According to r2SCAN ΔSCF on r2SCAN+rVV10 geometries, a Hf atom (in C6H18HfN3; bonded to 3 N, and to 3 O of the surface) of the adsorbed product of the step Hf(NMe2)4 → Hf(NMe2)3* + NMe2* on clean monoclinic HfO₂(1̄11) surface (coverage 0.76 per nm²) (remark: its lab check passed, but had no case like this; the product may have lower forms; less sure for a transition metal in a compound) has a core-level Hf 4f7/2 binding-energy shift (relative to the substrate's own line) of -0.43 eV, an initial-state part of the Hf 4f7/2 shift (relative to the substrate's own line) of -0.43 eV and a final-state (screening) part of the Hf 4f7/2 shift (relative to the substrate's own line) of 0.00 eV.